Simulation summary

* SrCa2In2As4 [P1], Cm order: B3PW91 theoretical bandgap energy 1.18 eV
* UReB3 [P63/mmc], +3.6% biaxial strain in the (0001) plane, other dimensions held: PBEsol DOS within ~0.2 eV of EF 0.843 states/eV per atom, energy relative to the unstrained structure 60.03 meV per atom, mean in-plane stress σ∥ (positive = tensile) 21.94 GPa